Simulation summary

We ran LAK on r²SCAN geometries on a Ga atom (bonded to 4 O and 1 H; to 4 O without the defect; 1.70 Å from the defect) at interstitial H (charge -1; as H on metal; nearest metals Zn at 1.7 Å, Ga at 1.7 Å, Zn at 2.8 Å, Zn at 2.9 Å and Ga at 3.1 Å) in amorphous mixed oxide of indium, gallium and zinc in the atomic proportions 5:1:3 (remark: such values missed their lab check; a learned potential made the glass; usually not the lowest form at this charge; includes a lasting rearrangement of the glass) and found that its C_Q(⁷¹Ga) is -21.8 MHz.
When a Ga atom (bonded to 4 O; to 5 O without the defect; 2.53 Å from the defect) at interstitial H (charge +1; as a hydroxyl; nearest metals Zn at 2.4 Å, Ga at 2.5 Å, In at 2.6 Å, In at 2.9 Å and Ga at 3.0 Å) in amorphous mixed oxide of indium, gallium and zinc in the atomic proportions 3:2:1 is calculated with r²SCAN (remark: such values missed their lab check; a learned potential made the glass), the C_Q(⁷¹Ga) is -14.2 MHz and the electric field gradient asymmetry parameter is 0.69.
When a Ga atom (bonded to 4 O; 3.69 Å from the defect) at interstitial H (charge -1; as H on metal; nearest metals Zn at 1.6 Å, Ga at 1.8 Å, Ga at 2.7 Å, Ga at 3.4 Å and Ga at 3.4 Å) in amorphous In-Ga-Zn oxide (In:Ga:Zn = 1:4:1) is calculated with HSE06 on r²SCAN geometries (remark: such values missed their lab check; a learned potential made the glass; usually not the lowest form at this charge), the C_Q(⁷¹Ga) is -12.9 MHz.
When a Ga atom (bonded to 5 O and 1 H; to 5 O without the defect; 1.76 Å from the defect) at interstitial H (charge -1; as H on metal; nearest metals Zn at 1.7 Å, Ga at 1.8 Å, In at 2.6 Å, Ga at 3.2 Å and Zn at 3.2 Å) in amorphous mixed oxide of indium, gallium and zinc in the atomic proportions 3:1:2 is calculated with HSE06 on r²SCAN geometries (remark: such values missed their lab check; a learned potential made the glass; usually not the lowest form at this charge), the C_Q(⁷¹Ga) is -11.7 MHz.
When a Ga atom (bonded to 4 O; 3.79 Å from the defect) at an O vacancy (charge 0; the missing O was bonded to 1 In, 1 Ga and 1 Zn; nearest metals Ga at 1.4 Å, Zn at 1.8 Å, In at 2.2 Å, Zn at 3.0 Å and In at 3.5 Å) in amorphous InGaZnO4 of low density (5.24 g/cm³) is calculated with r²SCAN (remark: such values missed their lab check; a learned potential made the glass), the C_Q(⁷¹Ga) is 12.7 MHz and the electric field gradient asymmetry parameter is 0.56.
We ran HSE06 on r²SCAN geometries on a Ga atom (bonded to 4 O; 3.56 Å from the defect) at interstitial H (charge -1; as H on metal; nearest metals Zn at 1.7 Å, Ga at 1.7 Å, Zn at 3.1 Å, Ga at 3.2 Å and Zn at 3.2 Å) in amorphous gallium-zinc oxide (5:1 Ga:Zn) (remark: such values missed their lab check; a learned potential made the glass; usually not the lowest form at this charge; includes a lasting rearrangement of the glass; the sign means little, as η is near 1) and found that its C_Q(⁷¹Ga) is 16.0 MHz.
We ran r²SCAN on a Ga atom (bonded to 4 O; 4.00 Å from the defect) at interstitial H (charge -1; as a hydroxyl; nearest metals Ga at 2.4 Å, Zn at 2.6 Å, In at 2.9 Å, Zn at 3.0 Å and Zn at 3.0 Å) in amorphous In-Ga-Zn oxide (In:Ga:Zn = 1:3:2) (remark: such values missed their lab check; a learned potential made the glass; metals trap two of the electrons, and in HSE06 such forms are almost never as stable as charge +1; includes a lasting rearrangement of the glass) and found that its C_Q(⁷¹Ga) is -11.0 MHz and its electric field gradient asymmetry parameter is 0.28.
When a Ga atom (bonded to 4 O; 2.80 Å from the defect) at interstitial H (charge -1; as a hydroxyl; nearest metals Zn at 2.3 Å, Zn at 2.3 Å, Ga at 2.5 Å, Ga at 2.8 Å and In at 3.0 Å) in amorphous mixed oxide of indium, gallium and zinc in the atomic proportions 1:1:2 is calculated with LAK on r²SCAN geometries (remark: such values missed their lab check; a learned potential made the glass; metals trap two of the electrons, and in HSE06 such forms are almost never as stable as charge +1), the C_Q(⁷¹Ga) is 14.1 MHz.
We ran r²SCAN on a Ga atom (bonded to 4 O; 3.76 Å from the defect) at interstitial H (charge +1; as a hydroxyl; nearest metals Ga at 2.4 Å, In at 2.7 Å, Ga at 2.8 Å, Ga at 3.0 Å and In at 3.2 Å) in amorphous indium-gallium oxide (2:1 In:Ga) (remark: such values missed their lab check; a learned potential made the glass) and found that its C_Q(⁷¹Ga) is 16.9 MHz and its electric field gradient asymmetry parameter is 0.76.
When a Ga atom (bonded to 4 O; 3.63 Å from the defect) at interstitial H (charge -1; as H on metal; nearest metals Zn at 1.5 Å, Ga at 2.1 Å, In at 3.3 Å, Zn at 3.4 Å and Ga at 3.5 Å) in amorphous mixed oxide of indium, gallium and zinc in the atomic proportions 1:2:1 is calculated with HSE06 on r²SCAN geometries (remark: such values missed their lab check; a learned potential made the glass; usually not the lowest form at this charge; includes a lasting rearrangement of the glass), the C_Q(⁷¹Ga) is 16.3 MHz.
When a Ga atom (bonded to 4 O at 1.82 to 1.86 Å) in amorphous mixed oxide of indium, gallium and zinc in the atomic proportions 10:1:1 (defect-free, melt-quenched sample 2) is calculated with HSE06 on r²SCAN geometries (remark: such values missed their lab check; a learned potential made the glass), the C_Q(⁷¹Ga) is 11.4 MHz.
When a Ga atom (bonded to 4 O at 1.83 to 1.87 Å) in amorphous mixed oxide of indium, gallium and zinc in the atomic proportions 2:2:1 (defect-free, melt-quenched sample 7) is calculated with r²SCAN with semicore states (remark: such values missed their lab check; a learned potential made the glass), the C_Q(⁷¹Ga) is -8.7 MHz.
We ran r²SCAN with semicore states on a Ga atom (bonded to 4 O at 1.84 to 1.89 Å) (the higher in coupling of 2 such) in amorphous indium-gallium oxide (1:5 In:Ga) (defect-free, melt-quenched sample 1) (remark: such values missed their lab check; a learned potential made the glass) and found that its C_Q(⁷¹Ga) is 11.1 MHz.
We ran r²SCAN on a Ga atom (bonded to 4 O; to 5 O without the defect; 2.21 Å from the defect) at an O vacancy holding two H (charge 0; as two H on metals; the missing O was bonded to 3 Ga; nearest metals Ga at 1.6 Å, Ga at 2.2 Å, Ga at 3.1 Å, Zn at 3.2 Å and Ga at 3.3 Å) in amorphous gallium-zinc oxide (2:1 Ga:Zn) (remark: such values missed their lab check; a learned potential made the glass; the sign means little, as η is near 1) and found that its C_Q(⁷¹Ga) is 13.7 MHz and its electric field gradient asymmetry parameter is 0.95.
When a Ga atom (bonded to 6 O; to 5 O without the defect; 3.78 Å from the defect) at an O vacancy holding two H (charge 0; as two H on metals; the missing O was bonded to 3 Ga; nearest metals Ga at 1.7 Å, Ga at 1.9 Å, Ga at 2.1 Å, Ga at 2.9 Å and Ga at 3.2 Å) in amorphous Ga2O3 is calculated with r²SCAN (remark: such values missed their lab check; a learned potential made the glass), the C_Q(⁷¹Ga) is 22.0 MHz and the electric field gradient asymmetry parameter is 0.11.
We ran r²SCAN with semicore states on a Ga atom (bonded to 4 O at 1.83 to 1.90 Å) in amorphous In-Ga-Zn oxide (In:Ga:Zn = 2:3:1) (defect-free, quenched sample 2) (remark: such values missed their lab check; a learned potential made the glass) and found that its C_Q(⁷¹Ga) is 11.4 MHz.
When a Ga atom (bonded to 4 O at 1.80 to 1.90 Å) in amorphous indium-gallium oxide (1:1 In:Ga) (defect-free, melt-quenched sample 4) is calculated with LAK on r²SCAN geometries (remark: such values missed their lab check; a learned potential made the glass), the C_Q(⁷¹Ga) is 22.9 MHz.
We ran LAK on r²SCAN geometries on a Ga atom (bonded to 4 O; 3.82 Å from the defect) at interstitial H (charge -1; as a hydroxyl; nearest metals Zn at 2.6 Å, In at 2.7 Å, In at 2.7 Å, Zn at 2.9 Å and In at 2.9 Å) in amorphous mixed oxide of indium, gallium and zinc in the atomic proportions 2:1:2 (remark: such values missed their lab check; a learned potential made the glass; it may ionize in a larger cell; metals trap two of the electrons, and in HSE06 such forms are almost never as stable as charge +1) and found that its C_Q(⁷¹Ga) is -16.5 MHz.
When a Ga atom (bonded to 4 O; 2.99 Å from the defect) at interstitial H (charge +1; as a hydroxyl; nearest metals In at 2.4 Å, In at 2.8 Å, In at 2.8 Å, In at 2.9 Å and Ga at 3.0 Å) in amorphous mixed oxide of indium, gallium and zinc in the atomic proportions 4:1:1 is calculated with r²SCAN (remark: such values missed their lab check; a learned potential made the glass), the C_Q(⁷¹Ga) is -18.1 MHz and the electric field gradient asymmetry parameter is 0.48.
We ran r²SCAN with semicore states on a Ga atom (bonded to 4 O at 1.79 to 1.94 Å) in amorphous In-Ga-Zn oxide (In:Ga:Zn = 4:2:3) (defect-free, quenched sample 5) (remark: such values missed their lab check; a learned potential made the glass) and found that its C_Q(⁷¹Ga) is -25.9 MHz.
When a Ga atom (bonded to 4 O at 1.84 to 1.90 Å) in amorphous In-Ga-Zn oxide (In:Ga:Zn = 3:1:1) (defect-free, quenched sample 2) is calculated with HSE06 on r²SCAN geometries (remark: such values missed their lab check; a learned potential made the glass), the C_Q(⁷¹Ga) is -13.8 MHz.
We ran HSE06 on r²SCAN geometries on a Ga atom (bonded to 4 O at 1.83 to 1.87 Å) in amorphous mixed oxide of indium, gallium and zinc in the atomic proportions 2:1:1 (defect-free, melt-quenched sample 1) (remark: such values missed their lab check; a learned potential made the glass) and found that its C_Q(⁷¹Ga) is 14.8 MHz.